{"compound": "AlH(CH3) on Al/Rh-terminated RhAl(110)", "method": "RPBE//rev-vdW-DF2", "remark": "the same calculation in rev-vdW-DF2 missed its lab check; a bond is so stretched that an adsorbate may be little more than its pieces", "ΔE_f vs. Al(s) and CH4(g) [eV]": -0.94}
{"compound": "an antiparallel bilayer of PtSe2 sliding from AbC AcB to AbC BaC stacking", "system": "at -4% biaxial strain, sites lettered from the bottom, anions in capitals", "method": "optB86b-vdW", "remark": "the same calculation in r2SCAN+rVV10 missed its lab check; sensitive to the choice of valence shells", "shear soliton width (Frenkel-Kontorova model) [nm]": 2.87}
{"compound": "aqueous Si–N bond cleavage by H2O, assisted by H3PO4, in the hydrogen-rich nitride or polysilazane cluster model SiH2(NH2)-NHSiH3", "system": "3 further explicit waters, etchant at 1 mol/L, associative path", "method": "ωB97M-V/SMD//B3LYP-D4", "remark": "this method missed its lab check", "electronic energy of the reactant complex relative to the isolated reactants [kJ/mol]": -61.5, "electronic energy ΔE of the first TS (formation of the silicon-oxygen bond) with the isolated reactants as zero [kJ/mol]": -68.4, "relative electronic energy of the first intermediate (adduct, separated reactants = 0) [kJ/mol]": -103.6, "E_el(TS2, 2 H transfers) − E_el(separated reactants) [kJ/mol]": -63.4, "ΔE_el(separated reactants → adduct IM2) [kJ/mol]": -116.7, "ΔE‡_elec (separated reactants → TS3, Si–O bond formation) [kJ/mol]": -93.4}
{"compound": "4H-SiC", "system": "Mg on the Si site, 4H polytype, quasi-cubic (k) Si site, charge -2, no free-carrier scattering, 1e20 defects/cm³, averaged over directions", "method": "HSE06 (partly with r2SCAN force constants) + T-matrix and Boltzmann transport", "remark": "the same calculation in r2SCAN missed its lab check on dopants that give free carriers; the defect's scattering is probably a little low", "phononic thermal conductivity k_ph at 200 K [W/m·K]": 601, "phononic thermal conductivity k_ph at 400 K [W/m·K]": 218, "phononic thermal conductivity k_ph at 600 K [W/m·K]": 137}
{"compound": "gas-phase abstraction Ru(C2H5)Cp(CO)2 + Cl → Ru(C2H4)Cp(CO)2 + HCl", "method": "r2SCAN-D4//ωB97X-D3(BJ)", "remark": "the same calculation in ωB97M-V missed its lab check on transition metals' reaction enthalpies", "enthalpy of reaction at 298 K [kJ/mol]": -68.6}
{"compound": "amorphous HfO2 with 6.7×10¹⁴ OH/cm²", "system": "(cyclopentadienyl)tris(dimethylamido)hafnium adsorbed on a full inhibitor layer of trimethoxy(propyl)silane (bound by Si(nPr)(OMe)3 + H* → SiC5H13O2* + CH4O; 2.5 per nm²), less one molecule per cell,, 1.19 nm² cell, gas at 10 Pa", "method": "transition-state theory on rev-vdW-DF2//r2SCAN+rVV10", "remark": "not checked against measurements; one patch of a glass that a learned potential made; with estimated vibrations", "log10(θ) at adsorption-desorption equilibrium for the intact molecule, 250 °C, reactions ignored": -7.2}
{"compound": "amorphous In-Ga-Zn oxide (In:Ga:Zn = 10:1:1)", "system": "11 O atoms (those within 4 Å of the defect) at an O vacancy (charge 0; the missing O was bonded to 4 In; nearest metals In at 2.0 Å, In at 2.0 Å, In at 2.5 Å, In at 3.0 Å and Zn at 3.4 Å)", "method": "r²SCAN", "remark": "not checked against measurements; a learned potential made the glass; it may ionize in a larger cell", "site-averaged initial-state O 1s CLBE shift relative to the same sites without the defect [eV]": 0.07}
{"compound": "a-In-Ga-Zn-O (In:Ga:Zn = 2:1:2) containing an O_i defect", "system": "at a site where it rests at charge 0 as a peroxide ion, with O bonded to Zn at 1.99 Å, Zn at 2.05 Å, and O bonded to Ga at 2.10 Å, In at 2.24 Å, Zn at 2.25 Å", "method": "HISS", "remark": "a learned potential made the glass; not checked against measurements, and a related check on crystals missed; a single hole may be bound too weakly; one site in one model", "correlation energy U [eV]": -1.48}
{"compound": "Rh3P2", "space_group": "P-4m2, tetragonal", "method": "r2SCAN+rVV10//rev-vdW-DF2", "remark": "not checked against measurements; has imaginary modes", "ΔE_f (from solid Rh and black phosphorus) [eV/atom]": -0.76}
{"compound": "P21/c Hf0.5Zr0.5O2 with 6.25% of the cations replaced by Ge", "system": "clamped to the polar phase's (001) plane at +2% biaxial strain, in its own lowest orientation, one quasi-random Hf15Zr15Ge2O64 cell", "method": "r2SCAN+rVV10", "remark": "not checked against measurements", "mean static dielectric constant at fixed strain": 18.9, "clamped out-of-plane static permittivity, with the long and twofold axes both in the film plane": 21.3, "⟨ε_∞⟩": 4.69, "minimum principal value of the static relative permittivity tensor at fixed strain": 16.1, "intermediate principal static κ at fixed strain": 19.3, "largest principal static relative permittivity ε^S": 21.3}
{"compound": "θ-TaN", "space_group": "P-6m2", "system": "Be on Ta's site", "method": "RPBE", "remark": "not checked against measurements", "algebraically smallest eigenvalue of P_ij, the elastic dipole tensor (positive if the crystal expands) [eV]": -6.5, "middle principal value of the elastic dipole tensor P_ij (positive = expands the crystal) [eV]": -6.5, "highest principal component of the elastic dipole tensor, P_max (positive for expansion of the host) [eV]": -4.0}
{"compound": "gaseous HfCpCl3", "system": "name: trichloro(cyclopentadienyl)hafnium", "method": "ωB97X-D3(BJ)", "net atomic charge of hafnium in the Hirshfeld scheme [e]": 0.56, "sum of Hirshfeld atomic charges over the C5H5 ligand [e]": 0.08, "Hirshfeld net atomic charge on each chlorine [e]": -0.21}
{"compound": "amorphous SiO2 structure of typical density obtained via bond-switching moves", "system": "one triplet O2 molecule, at one cell's lowest site, centred 3.15 Å from the nearest atom of the undisturbed glass, closest contact O to O 3.14 Å, at rest", "method": "r2SCAN+rVV10", "remark": "the glass is a bond-switching model; the search can miss sites where the gas takes an electron or reacts", "highest harmonic eigenfrequency of the guest with the glass immobilised [cm^-1]": 1640, "2nd largest harmonic wavenumber of the guest species with the host immobilized [cm^-1]": 100, "guest harm. vib. freq. (3rd highest, glass fixed) [cm^-1]": 80, "rigid-host harmonic frequency ω of guest mode 4 (in descending order of frequency) [cm^-1]": 60, "rigid-host harmonic frequency ω of guest mode 5 (in descending order of frequency) [cm^-1]": 50, "rigid-host harmonic frequency ω of guest mode 6 (in descending order of frequency) [cm^-1]": 30}
{"compound": "gas-phase dissociation W(iPr)F5 → W(iPr)F4 + F", "method": "B2GP-PLYP-D3(BJ)//ωB97X-D3(BJ)", "remark": "not checked against measurements", "D_0 [eV]": 4.30}
{"compound": "non-crystalline SiC hydrogenated to 42 at.% H (cell formula Si40C44H60)", "system": "reaction Si-Si + NH3 → Si-NH2 + H-Si of one molecule with one Si-Si bond, at one 2.33 Å bond picked as typical, with the attacked Si bonded to 1 H, 1 C and 2 Si, and the leaving Si to 3 C and 1 Si at angles of 99°, 103° and 114° to the bond", "method": "PBE0-D3(BJ) on r2SCAN+rVV10 geometries", "remark": "the same calculation in r2SCAN+rVV10 missed its lab check on reaction energies; the glass is a bond-switching model; other bonds change too", "energy of reaction from the separated gas molecule and glass, negative when energetically favored [eV]": 1.45}
{"compound": "Al", "space_group": "Fm-3m, cubic", "system": "substitutional Li", "method": "r²SCAN", "remark": "the same calculation in PBEsol missed its lab check", "principal value of the isotropic elastic dipole tensor, P (positive = expansive) [eV]": 0.0}